Simulation summary

Calculations on a surface Ru atom (bonded to 9 Ru, and to N and Si of the adsorbate; level with the adsorbate-free surface's top heavy atom) beside reacted trisilylamine (split into H6NSi3 (on Ru) and 3 × H (on Ru)) on bare Ru(0001) surface (areal coverage of 0.99 per square nanometer) with r2SCAN+rVV10 (remark: other products may be lower) yield a minimum Ru–Ru bond length of 2.57 Å, a length of the longest ruthenium–ruthenium bond of 2.75 Å, a Ru–N(ads) bond length of 2.20 Å and a Ru–Si(ads) bond length of 2.65 Å.